First-principles data

Compound & Space group & Theory & Result \\
\hline
hexagonal MgNiMn3O8 & P6_3mc & r2SCAN+U & maximum local magnetic moment 2.64 μ_B; spontaneous magnetization 0.00 T; energy change from FM to the most stable non-FM ordering -3 meV per magnetic atom \\
V2FeGe & Ama2 & DFT (r2SCAN) & maximum local magnetic moment 2.11 μ_B; spontaneous magnetization 0.00 T; magnitude of the spin polarization at the Fermi level 0.00 %; energy change from FM to the most stable non-FM ordering -36 meV per magnetic atom \\